Computed values

crystal; space group; case; theory; remark; result; experiment
SrThCl6; R-3; +2.25% shear strain between [11-20] and [0001]; HSE06+BSE; doubtful; binding energy of the lowest Q = 0 exciton 1.986 eV; -
ZnSeF; C2; -; HSE06+BSE; -; "binding energy of the lowest Q = 0 exciton 1.038 eV; lowest bright exciton energy 1.918 eV"; -
BaSiF6; Fm-3m; -; HSE06+BSE; -; "binding energy of the lowest Q = 0 exciton 2.042 eV; index of refraction n at a wavelength of 589 nm accounting for electron-hole attraction 1.384"; -
SrSF6; C2; -; HSE06+BSE; -; "binding energy of the lowest Q = 0 exciton 2.302 eV; lowest bright exciton energy 4.027 eV; index of refraction n at a wavelength of 589 nm accounting for electron-hole attraction 1.657"; -
Cs2TeO4; I-42m; -; HSE06+BSE; -; "binding energy of the lowest Q = 0 exciton 3.054 eV; lowest bright exciton energy 2.977 eV"; -
ClF; P21/c; -; HSE06+BSE; -; "binding energy of the lowest Q = 0 exciton 3.332 eV; lowest bright exciton energy 3.149 eV"; -
K2GeCl6; I4/m; +4.5% shear strain between [100] and [001]; G0W0+BSE; -; "binding energy of the lowest Q = 0 exciton 1.372 eV; lowest bright exciton energy 3.913 eV; index of refraction n at a wavelength of 589 nm accounting for electron-hole attraction 1.757"; -
RbKAlF5; Pmmm; -; HSE06+BSE; -; "binding energy of the lowest Q = 0 exciton 1.815 eV; index of refraction n at a wavelength of 589 nm accounting for electron-hole attraction 1.436"; -
CaF2; Fm-3m; +1.12% shear strain between [001] and [110]; HSE06+BSE; -; "binding energy of the lowest Q = 0 exciton 1.315 eV; lowest bright exciton energy 8.375 eV; index of refraction n at a wavelength of 589 nm accounting for electron-hole attraction 1.573"; unstrained CaF2 (Fm-3m): exciton binding energy = 1 eV (single crystal, from exciton peak to conduction band bottom, spectra accuracy about 0.6 eV, X-ray emission/quantum yield spectra), refractive index = 1.4 (approximate)
scheelite SrWO4; I41/a; -; HSE06+BSE; -; "binding energy of the lowest Q = 0 exciton 1.806 eV; lowest bright exciton energy 4.486 eV; index of refraction n at a wavelength of 589 nm accounting for electron-hole attraction 1.954"; refractive index = 1.8678 (scheelite, single crystal, at 808 nm, along c, minimum deviation prism)
SrBaF4; R-3m; -; HSE06+BSE; -; "binding energy of the lowest Q = 0 exciton 1.197 eV; lowest bright exciton energy 7.594 eV; index of refraction n at a wavelength of 589 nm accounting for electron-hole attraction 1.557"; -
BiVO4; C2; -; HSE06+BSE; -; "binding energy of the lowest Q = 0 exciton 1.354 eV; lowest bright exciton energy 3.109 eV; absorption edge at α = 10 μm⁻¹ 3.654 eV; reflectance R at λ = 589 nm 14.07 %; refractive index at 589 nm 2.201"; BiVO4 (phase not stated): refractive index = 2.45 (at 670 nm, mean index)
Li2SnF6; P-31m; -; HSE06+BSE; -; "binding energy of the lowest Q = 0 exciton 2.418 eV; lowest bright exciton energy 5.771 eV; index of refraction n at a wavelength of 589 nm accounting for electron-hole attraction 1.533"; -
B3 BeS; -; -2% uniaxial strain along [110]; HSE06+BSE; -; "binding energy of the lowest Q = 0 exciton 0.301 eV; index of refraction n at a wavelength of 589 nm accounting for electron-hole attraction 2.502"; -
LuF3; P-3m1; -; HSE06+BSE; doubtful; "binding energy of the lowest Q = 0 exciton 4.206 eV; lowest bright exciton energy 5.667 eV; index of refraction n at a wavelength of 589 nm accounting for electron-hole attraction 1.642"; LuF3 (Pnma): refractive index = 1.525 (at 589 nm, only one index listed)
AgBC4N4; P-43m; +1.5% uniaxial strain along [111]; HSE06+BSE; -; "binding energy of the lowest Q = 0 exciton 1.869 eV; lowest bright exciton energy 4.293 eV; index of refraction n at a wavelength of 589 nm accounting for electron-hole attraction 1.678"; -
CaV2O6; C2/m; -1.5% biaxial strain in the (001) plane; HSE06+BSE; -; "binding energy of the lowest Q = 0 exciton 1.779 eV; lowest bright exciton energy 2.753 eV; index of refraction n at a wavelength of 589 nm accounting for electron-hole attraction 2.137"; -
w-BN; P63mc; +2.4% uniaxial strain along [11-20]; HSE06+BSE; -; "binding energy of the lowest Q = 0 exciton 0.475 eV; index of refraction n at a wavelength of 589 nm accounting for electron-hole attraction 2.208"; "unstrained BN (hexagonal, P63/mmc): exciton binding energy = 130 meV; unstrained BN (zinc blende, F-43m): refractive index = 2.1 (300 K, infrared)"
hexagonal La2O3; -; -1% uniaxial strain along [1-100]; HSE06+BSE; doubtful; "binding energy of the lowest Q = 0 exciton 0.487 eV; index of refraction n at a wavelength of 589 nm accounting for electron-hole attraction 2.207"; unstrained La2O3 (P-3m1): refractive index = 2.03 (at 589 nm)
rutile MgF2; -; -; HSE06+BSE; -; "binding energy of the lowest Q = 0 exciton 1.711 eV; lowest bright exciton energy 8.139 eV; index of refraction n at a wavelength of 589 nm accounting for electron-hole attraction 1.421"; refractive index = 1.385 (at 546 nm)
SrZrO3; R-3c; -; HSE06+BSE; -; "binding energy of the lowest Q = 0 exciton 0.610 eV; index of refraction n at a wavelength of 589 nm accounting for electron-hole attraction 2.117"; -
ScGaN2; R3m; -; HSE06+BSE; doubtful: the k-mesh, or the interpolation on it, may be too coarse; "binding energy of the lowest Q = 0 exciton 0.249 eV; lowest bright exciton energy 3.072 eV"; -
LuBiV2O8; I-4m2; -; HSE06+BSE; doubtful; "binding energy of the lowest Q = 0 exciton 1.034 eV; lowest bright exciton energy 3.413 eV; index of refraction n at a wavelength of 589 nm accounting for electron-hole attraction 2.320"; -
K2SrSiO4; I-42m; -; G0W0+BSE; -; "binding energy of the lowest Q = 0 exciton 0.846 eV; index of refraction n at a wavelength of 589 nm accounting for electron-hole attraction 1.725"; -